formula  system  functional  remark  ΔEB(Al 2p) relative to the same atom in the defect-free system [eV]
Ti3AlC(001)/monoclinic HfO2(001)/Ti3AlC(001)  Al atom (bonded to 11 Ti at 2.81 to 2.97 Å; 3.1 Å from the defect's centre; 4.1 Å into the electrode from the electrode's other outer plane) at a Ti vacancy (4.1 Å into the electrode from the electrode's outer plane) in a stack  LAK ΔSCF on r2SCAN geometries  atoms' shifts narrowly missed their lab check; one small model of the interface; the stack's own moments are left out; the frozen core made Al's shifts 12% off in test molecules  -0.30
Al2SiO5 film on the GaN(0001) substrate  Al atom (bonded to 4 O at 1.73 to 1.84 Å and 1 F at 2.10 Å; bonded to the added F; 2.8 Å into the amorphous Al2SiO5 from the interface at the Ga face (0001) of GaN) at a Ga dangling bond (backed by three N) with added F (charge 0; 0.2 Å into the GaN from the interface at the Ga face (0001) of GaN) in a stack  r2SCAN ΔSCF on HSE06 geometries  atoms' shifts narrowly missed their lab check; one small model of the interface; the frozen core made Al's shifts 12% off in test molecules  0.09